Simulation summary

At the r2SCAN + T-matrix and Boltzmann transport level, F on C's site in 3C-SiC (F-43m) (charge +2, 1 unpaired electron, no free-carrier scattering) (remark: this method missed its lab check on dopants that give free carriers; the defect's scattering is probably a little low; leaves out scattering by the defect's spin or reorientation; may not be converged in the phonon mesh; rough, as it's largely extrapolated to long waves; rough, as an atom is too loosely held to be harmonic) shows a lattice thermal conductivity κL (300 K, 1e21 defects/cm³) of 43.2 W/mK.
At the PBEsol (partly with r2SCAN force constants) + T-matrix and Boltzmann transport level, the Cr_{Zn} defect in wurtzite zinc oxide (#186) (charge state +1, 3 unpaired electrons, free-carrier scattering neglected, defect concentration 1 × 10²⁰ cm⁻³) (remark: the same calculation in r2SCAN missed its lab check on dopants that give free carriers; the defect's scattering is probably a little low; leaves out scattering by the defect's spin or reorientation; the force constants are rough; sensitive to a small gap between the defect's levels) shows a phonon thermal conductivity normal to the c-axis at 300 K of 27.3 W/mK and a c-axis lattice thermal conductivity κL at 300 K of 31.7 W/mK.
According to HSE06 (partly with r2SCAN force constants) + T-matrix and Boltzmann transport, the As_{Al} defect in 2H-aluminum nitride (q = -1, S = 1/2, no electron-phonon scattering, defect density 1e20 cm⁻³, orientational average) (remark: the same calculation in r2SCAN missed its lab check on dopants that give free carriers; the defect's scattering is probably a little low; leaves out scattering by the defect's spin or reorientation; from a small supercell, whose images affect the defect strongly) has a lattice thermal conductivity κL at 300 K including only the force-constant perturbation of the defect of 128 W/mK.
At the r2SCAN + T-matrix and Boltzmann transport level, the Ga_{Sn} defect in rutile tin dioxide (direction-averaged, defect charge +1, carrier-phonon scattering not included) (remark: this method missed its lab check on dopants that give free carriers; the defect's scattering is probably a little low) shows a phonon thermal conductivity at 300 K and a defect density of 1 × 10¹⁷ cm⁻³ of 47.1 W/mK, a lattice thermal conductivity κL (300 K, 1e18 defects/cm³) of 46.8 W/mK, a lattice heat conductivity for 1 × 10¹⁹ defects per cubic centimeter at 300 K of 44.2 W/mK, a lattice thermal conductivity (LTC) with 1 × 10^20 defects/cm^3 at T = 300 K of 31.4 W/mK and a lattice thermal conductivity κL (300 K, 1e21 defects/cm³) of 13.4 W/mK.
According to HSE06 (partly with r2SCAN force constants) + T-matrix and Boltzmann transport, Pb on Zn's site in ZnInGaO4 (R3m) (ordered model, charge +2, no free-carrier scattering, averaged over directions) (remark: the same calculation in r2SCAN missed its lab check on dopants that give free carriers; the defect's scattering is probably a little low; the real, disordered material conducts heat much less well) has a phonon thermal conductivity at 300 K and a defect density of 1 × 10¹⁷ cm⁻³ of 24.6 W/mK, a lattice thermal conductivity κL (300 K, 1e18 defects/cm³) of 24.4 W/mK, a lattice heat conductivity for 1 × 10¹⁹ defects per cubic centimeter at 300 K of 22.8 W/mK, a lattice thermal conductivity (LTC) with 1 × 10^20 defects/cm^3 at T = 300 K of 17.0 W/mK and a lattice thermal conductivity κL (300 K, 1e21 defects/cm³) of 8.83 W/mK.